Sr3SiS (P3m1)
functional: GGA-PBEsol
formation enthalpy: -0.76 eV/atom

NbZr₂O₆ (No. 164)
functional: GGA-PBE
formation enthalpy: -3.02 eV/atom

Pt4GeSi3 (Pmn21)
functional: revPBE
remark: doubtful: it includes the strain energy of another functional's geometry
formation enthalpy: -0.55 eV/atom

In₂S₂Se (No. 9)
functional: RPBE
remark: doubtful: it includes the strain energy of another functional's geometry
formation enthalpy: -0.46 eV/atom

zinc-blende GeC (F-43m)
functional: PBEsol+D3(BJ)
formation enthalpy: 0.34 eV/atom

HfTiBr₈ (No. 3)
functional: LDA
remark: doubtful: it includes the strain energy of another functional's geometry
formation enthalpy: -1.62 eV/atom

CuAgNiGa (No. 216)
functional: GGA-PBE
formation enthalpy: -0.02 eV/atom

CoRh (No. 187)
functional: GGA-PBE
formation enthalpy: 0.05 eV/atom

AgGaO₂ (No. 160)
functional: rev-vdW-DF2
formation enthalpy: -1.06 eV/atom

FePdB2 (Amm2)
functional: GGA-PBEsol
formation enthalpy: -0.16 eV/atom

Ga₈P₅Bi₂Sb (No. 160)
functional: PET-OMAD-S (machine-learned potential)
formation enthalpy: -0.16 eV/atom

Cu₂TaNbO₆ (No. 146)
functional: GGA-PBE
formation enthalpy: -1.97 eV/atom

SnBi₂Te₄ (No. 119)
functional: PET-OMat-S (machine-learned potential)
formation enthalpy: -0.14 eV/atom
measured: SnBi2Te4 (R-3m): formation enthalpy -170.5 kJ/mol, or -0.2524 eV/atom (298 K, EMF)

CaMgZr₂P₄ (No. 123)
functional: GGA-PBE
formation enthalpy: -1.02 eV/atom

ZrTaNb₂N₄ (No. 123)
functional: SevenNet-0 (machine-learned potential)
formation enthalpy: -1.14 eV/atom

Na₂KAlF₆ (No. 225)
functional: r²SCAN
remark: doubtful: it includes the strain energy of another functional's geometry
formation enthalpy: -3.21 eV/atom